- ordered Sn0.5Ge0.5Se2 (P2/m, monoclinic), Ge_Sn (q = 0) defect, under +1.5% of biaxial strain in the (100) plane ({0001} on the underlying hexagonal axes), 24-atom cell: PBE+D3(BJ) density of states within about 0.4 eV of the Fermi level 0.290 states/eV per atom
- ZrTi2C3 (P-3m1, trigonal), (10-10) facet, 11.0 Å film: RPBE (remark: doubtful: it includes the strain energy of another functional's geometry) surface energy 3.75 J/m²
- ordered Ga0.8Al0.2P (R3m, rhombohedral), (11-20) facet, 7.7 Å film: PET-OMat-S (machine-learned potential) surface energy 0.77 J/m²
- Sn2CGe (R3m, rhombohedral), (11-20) facet, 7.8 Å film: revPBE ionization potential 4.13 eV
- InGaSb2 (Cm), neutral In vacancy (10-fold site), 32-atom cell: DFT (PBEsol) mean outward shift of the defect site's first shell of neighbours -0.107 Å, largest shift of a host atom 0.368 Å
- CoNi4Al3Si2 (Amm2, orthorhombic): MACE-MPA-0 (machine-learned potential) bulk modulus 182 GPa
- ordered Bi2P2Te0.5S2.5 (P2/m, monoclinic): SevenNet-l3i5 (machine-learned potential) (remark: doubtful: it relaxed to a cell whose proportions differ from the given one's by over 8%) volume 28.0 Å³ per atom
- TiNbB4 (P-3m1, trigonal), v_Nb (q = 0) defect, 54-atom cell: DFT (r2SCAN) density of states within about 0.4 eV of the Fermi level 0.196 states/eV per atom